1. alpha-cristobalite SiO2 (101) surface carrying 4.9 × 10¹⁴ single silanols/cm², band of the skeletal bend at C bonded to Mo and O (mixed with the skeletal bend at Mo bonded to five C and O; the 2nd highest in wavenumber of 4 such; 3 modes per cell) at the reacting site after the step Mo(CO)6 → Mo(CO)5* + CO, 1.6 nm² per periodic cell: PBEsol (remark: not checked against measurements; the product may have lower forms; rough, from few k-points) infrared intensity (per cell, summed over both in-plane directions) 29 km/mol
2. H-passivated Si(001)-2×1, reaction SiH3CH3(g) + H* → SiH2CH3* + H2(g) (exchange with a surface group; the two bonds swap partners) at a surface Si atom, A_cell = 2.36 nm²: HSE06-D3(BJ)//r2SCAN+rVV10 with a ωB97M-V cluster correction (remark: not checked against measurements) activation barrier (from the adsorbed state) 2.74 eV, transition-state energy (relative to the separated reactants) 2.43 eV, reverse barrier (from the adsorbed products) 2.64 eV, overall barrier (largest rise from any state to a later one, desorption included) 2.74 eV